Calculated properties

1. tetragonal Cs2PbZnO4 (I-4): r2SCAN electrons per atom (filled shells, Cs 5p) 5.9, band centre from the valence band top (filled shells, Cs 5p) -7.31 eV, electrons per atom (filled shells, Pb 6s) 1.0, band centre from the valence band top (filled shells, Pb 6s) -6.81 eV, electrons per atom (filled shells, Pb 6p) 1.0, band centre from the valence band top (filled shells, Pb 6p) -2.81 eV
2. triclinic C15H14BrNO (P-1): r²SCAN+rVV10 electrons per atom (filled shells, N 2p) 3.3, band centre from the valence band top (filled shells, N 2p) -3.67 eV, electrons per atom (filled shells, Br 4p) 5.0, band centre from the valence band top (filled shells, Br 4p) -2.56 eV
3. tetragonal La2RhIn8 (P4/mmm): r2SCAN electrons per atom (filled shells, In 5s) 1.1, band centre from the Fermi level (filled shells, In 5s) -5.40 eV, electrons per atom (filled shells, In 5p) 1.8, band centre from the Fermi level (filled shells, In 5p) -2.78 eV
4. tetragonal La2YRh4Sn3 (P-4m2): r2SCAN electrons per atom (filled shells, Rh 4d) 8.5, band centre from the Fermi level (filled shells, Rh 4d) -2.37 eV, electrons per atom (filled shells, Sn 5s) 1.3, band centre from the Fermi level (filled shells, Sn 5s) -7.95 eV, electrons per atom (filled shells, Sn 5p) 2.7, band centre from the Fermi level (filled shells, Sn 5p) -2.90 eV
5. orthorhombic TiMo3Mn2B4 (Amm2): r2SCAN electrons per atom (filled shells, Ti 3d) 2.9, band centre from the Fermi level (filled shells, Ti 3d) -2.40 eV, electrons per atom (filled shells, Mo 4d) 5.2, band centre from the Fermi level (filled shells, Mo 4d) -3.30 eV, electrons per atom (filled shells, Mn 3d) 5.7, band centre from the Fermi level (filled shells, Mn 3d) -2.46 eV
6. monoclinic HgBiSb (C2/m): r²SCAN+rVV10 electrons per atom (filled shells, Hg 5d) 10, band centre from the Fermi level (filled shells, Hg 5d) -7.29 eV, electrons per atom (filled shells, Bi 6s) 1.9, band centre from the Fermi level (filled shells, Bi 6s) -11.06 eV, electrons per atom (filled shells, Bi 6p) 3.0, band centre from the Fermi level (filled shells, Bi 6p) -3.24 eV
7. orthorhombic Zn9In3Ga2 (Immm): r2SCAN electrons per atom (filled shells, Zn 3d) 10, band centre from the Fermi level (filled shells, Zn 3d) -7.73 eV, electrons per atom (filled shells, In 5s) 1.6, band centre from the Fermi level (filled shells, In 5s) -4.92 eV, electrons per atom (filled shells, In 5p) 2.5, band centre from the Fermi level (filled shells, In 5p) -3.87 eV
8. tetragonal Ca2Pd4GaSi3 (P-4m2): r2SCAN electrons per atom (filled shells, Si 3p) 3.0, band centre from the Fermi level (filled shells, Si 3p) -3.31 eV